Computed values

## HfSnO3 in R3m
PBEsol results
bulk modulus: 129 GPa

## NaAgO2 in C2/c
HSEsol+SOC results
mean electron effective mass: 1.20 m_e

## GeSi3 in P3m1, (0001) biaxial strain, ε = +2.4%
HSE06 results
calculated smallest direct gap: 0.953 eV

## Sn2Cd2CaSr in P3m1
r2SCAN results
bulk modulus: 44 GPa

## BiScS3 in R3c
PBEsol results
lowest optical phonon at the zone centre (negative if imaginary): 56.62 cm⁻¹
mean electronic relative permittivity: 10.83
long-wavelength refractive index (mean over directions): 3.291

## Ti2ZrSe6 in P-3m1, -2.4% axial strain in the [1-100] direction
r2SCAN+D3(BJ) results
remark: without LO-TO splitting
highest zone-center phonon frequency: 307 cm-1

## Rb4SSe in P4/mmm
PBEsol results
mean electron effective mass: 0.32 m_e

## TiNbMo4 in F-43m
PBEsol results
density of states within about 0.2 eV of the Fermi level: 0.811 states/eV per atom
shear modulus (Hill average): 61.64 GPa
Young's modulus (Hill average): 169.4 GPa
elastic constant C11: 288.9 GPa
elastic constant C12: 191.0 GPa
elastic constant C44: 71.94 GPa

## PdTlRbF3Br in Pm, (001) biaxial strain, ε = -2%
r2SCAN results
energy relative to the unstrained cell: 2.775 meV/atom
mean in-plane stress, positive in tension: -1.014 GPa

## PtRu in P4/nmm
MS-PBEl results
density of states within about 0.2 eV of the Fermi level: 0.829 states/eV per atom
mean Fermi velocity: 5.539 10⁵ m/s

## HfAuGa in F-43m
r2SCAN results
elastic constant C44: 78.65 GPa
Poisson's ratio (Hill average): 0.313
longitudinal speed of sound in a polycrystal: 4.199 km/s
transverse speed of sound in a polycrystal: 2.189 km/s
elastic Debye temperature: 268.7 K

## HfSrF6 in Fm-3m
PBEsol results
lowest optical phonon at the zone centre (negative if imaginary): 31.13 cm⁻¹
mean electronic relative permittivity: 1.882
long-wavelength refractive index (mean over directions): 1.372
birefringence (extraordinary less ordinary index): 0.000

## Ni2Zr6ON in C2/m
HSE06 results
volume: 16.0 Å³/atom

## Mo3Ti in Fm-3m
r2SCAN+D3(BJ)-ATM results
formation energy: -0.10 eV/atom

## Ni2PdRu in P4/mmm
PBEsol results
lowest optical phonon at the zone centre (negative if imaginary): 155.2 cm⁻¹

## AlGa4P4Sb in Imm2, (001) biaxial strain, ε = -1%
HSE06 results
calculated band gap: 1.27 eV

## TiCo2Al3 in P4/mmm
r2SCAN results
volume: 12.8 Å³/atom

## Zr3YN4 in Pm-3m
LAK results
formation energy: -1.81 eV/atom

## Ta2YLaO8 in P2
r2SCAN results
remark: without LO-TO splitting
highest zone-center phonon frequency: 804 cm-1

## HgCu2GeS2Te2 in Fmm2
LDA results
density of states within about 0.2 eV of the Fermi level: 0.119 states/eV per atom

## InGa2Bi3 in I-4m2, on the lattice of InGa2Sb3
HSE06 results
density of states within about 0.2 eV of the Fermi level: 0.016 states/eV per atom

## FrCs4HBr4 in I4/m, +1.5% uniaxial strain along [100]
PET-MAD-S 1.6 (machine-learned potential) results
remark: without LO-TO splitting
highest zone-center phonon frequency: 392 cm-1

## SrTlO6I in P312
LDA results
mean electron effective mass: 0.41 m_e

## ZnMgS2 in Pna21, (001) biaxial strain, ε = +1%
r2SCAN+D4 results
volume: 21.2 Å³/atom

## BiGaCdTe2Se2 in C2
LDA results
density of states within about 0.4 eV of the Fermi level: 0.293 states/eV per atom

## HfSi5C6 in R3
PBEsol results
static dielectric constant: 14.3

## arsenic(III) sulfide in C2/m
r2SCAN+D3(BJ) results
remark: without LO-TO splitting
highest zone-center phonon frequency: 359 cm-1

## MnAlH6 in R-3
HSE06 results
remark: doubtful: it relaxed to a cell whose proportions differ from the given one's by over 8%
density of states within about 0.2 eV of the Fermi level: 0.066 states/eV per atom
spin polarisation near the Fermi level: 100 %
largest spin moment on one atom: 3.465 μB

## HgNa2Br2I2 in P1, cell parameters taken from Ag2HgBr2I2
r2SCAN results
lowest optical phonon at the zone centre (negative if imaginary): 29.81 cm⁻¹

## CdSnSeTe in Pmn21, cell parameters taken from SnGeSeTe
r2SCAN+rVV10 results
calculated band gap: 0.66 eV

## Ti4GeC2S in P-6m2, cell parameters taken from Hf4GeC2S
rMS-RPBEl results
density of states within about 0.2 eV of the Fermi level: 0.489 states/eV per atom

## InYKCsCl6 in R3
PET-MAD-S 1.6 (machine-learned potential) results
remark: without LO-TO splitting
highest zone-center phonon frequency: 267 cm-1